Simulation summary

According to DFT-r2SCAN, the recoil ejection of S from the surface of initially adsorbate-free Mo(100) slab with S added at an areal density of 5.1 nm⁻² (outermost S atom with 5 S-Mo bonds to the surface, recoil along the outward surface normal, 0.79 nm² cell, 0 K) has an average S-Mo bond length to the surface before the kick of 2.49 Å, a pre-recoil Bader charge Q<sub>B</sub> of the S that receives the kick of -0.97 e and an average net atomic charge (Bader) per Mo atom bonded to it before the recoil is applied of 0.28 e.